Computed values

crystal, space group, system, method, stored elastic energy at 1% elongation [meV/atom], stored elastic energy at 2.5% elongation [meV/atom], stored elastic energy at 5% elongation [meV/atom], stored elastic energy at 7.5% elongation [meV/atom], stored elastic energy at 10% elongation [meV/atom], stored elastic energy at 12.5% elongation [meV/atom]
CdS (cadmium(II) sulfide), P63mc, "wurtzite structure, in tension along [2-1-10], other stresses relaxed", DFT-r2SCAN, 0.4, 2.4, 9.0, 19.6, 33.3, 49.7